Simulation summary

With RPBE, we obtain for a Si DB (Si_3 back-bonded) near SiO₂/Si₀.₇₅Ge₀.₂₅(001), with Si₀.₇₅Ge₀.₂₅ strained to Si (0.8 Å into the Si0.75Ge0.25 from interface 2, total charge 0, reaction: Si• + HF → Si-F + H) (remark: one path at one site in one model; the released atom ends up bonded, not free; not checked against measurements) an ETS − EIS of 0.91 eV.

With HISS, we obtain for a threefold-coordinated Si atom with one dangling bond and three Si neighbours, near the interface between Si₂N₂O and Si(001) (1.0 Å into the Si from interface 2, total charge 0, reaction: Si-H → bare Si + H in a nearby bond) (remark: one path at one site in one model; the same calculation in HSE06 missed its lab check) an ETS − EIS of 2.70 eV, an ETS − EFS of 0.65 eV and a reaction energy of 2.05 eV.

Calculations on a regular Al-O bond near the interface of amorphous Al₂O₃ on bixbyite In₂O₃(001) (2.8 Å into the amorphous Al2O3 from interface 1, total charge 0, reaction: Al-O + H2 → Al-H + H-O) with HSE06 (remark: one path at one site in one model; the bonds that change differ from those named; not checked against measurements) yield an ETS − EIS of 0.87 eV, an ETS − EFS of 0.71 eV and a reaction energy of 0.16 eV.

Calculations on a N3≡Ga• dangling bond near the SiO₂/GaN(11̄00) interface (0.7 Å into the GaN from interface 1, total charge 0, reaction: Ga• + H2 → Ga-H + H) with HISS (remark: one path at one site in one model; a doubtful saddle; no saddle lies above both ends; not checked against measurements) yield an ETS − EIS of 0.93 eV.

With r2SCAN, we obtain for a non-defective In–O linkage near the a-SiO₂/a-InGaZnO₄ heterointerface (model 2) (0.4 Å into the amorphous SiO2 from interface 1, total charge 0, reaction: among the atoms of In-O + HCl, a step that breaks In-O, In-O and In-O and forms In-O, In-O, In-Cl and Zn-O) (remark: one path at one site in one model; a more direct path may be much lower; an end point may not be fully relaxed; may include a change elsewhere in the stack; not checked against measurements) an ETS − EIS of 0.58 eV and an ETS − EFS of 0.56 eV.

Calculations on a Si dangling bond (backed by two Si and one O) near the interface of SiO2 on Si(001) (model 3) (0.7 Å into the Si from interface 2, total charge 0, reaction: Si• + H2 → Si-H + H) with RPBE (remark: one path at one site in one model; the released atom ends up bonded, not free; the same calculation in HSE06 missed its lab check) yield an ETS − EIS of 0.36 eV.

Calculations on an O vacancy near the interface of amorphous Al2O3 on amorphous In3GaZn2O8 (1.4 Å into the amorphous Al2O3 from interface 2, total charge +2, reaction: H in the O vacancy + H on a nearby anion → the vacancy + H2) with r2SCAN (remark: one path at one site in one model; the reactants have a lower arrangement; not checked against measurements) yield an ETS − EIS of 1.20 eV.

Calculations on near-interfacial V_O in an amorphous HfO₂/In₂O₃ bilayer, both layers amorphous (5.4 Å into the amorphous HfO2 from interface 1, total charge +2, reaction: H in the O vacancy + H on a nearby anion → the vacancy + H2) with HISS (remark: one path at one site in one model; an end point may not be fully relaxed; may include a change elsewhere in the stack; more than one step, with one saddle converged; not checked against measurements) yield an ETS − EIS of 1.33 eV and an ETS − EFS of 0.33 eV.